With r2SCAN, we obtain for a defect pair of an Y-on-Hf substitution and H at an interstitial site in ferroelectric orthorhombic HfO<sub>2</sub> (charge 0, C1 symmetry, atom: the defect's H, with 1 O and 2 Hf as neighbours) a distance H···O (to the nearest acceptor that the O-H faces) of 1.95 Å, a distance O···O (to the nearest acceptor that the O-H faces) of 2.66 Å and an angle O-H···O (to the nearest acceptor that the O-H faces) of 128 degrees.
Calculations on a defect pair of a Ge vacancy and H at an interstitial site in alpha-quartz GeO<sub>2</sub> (charge -3, C1 symmetry, atom: the defect's H, with 1 O as neighbours) with r2SCAN yield a distance H···O (to the nearest acceptor that the O-H faces) of 1.5 Å, a distance O···O (to the nearest acceptor that the O-H faces) of 2.55 Å and an angle O-H···O (to the nearest acceptor that the O-H faces) of 178 degrees.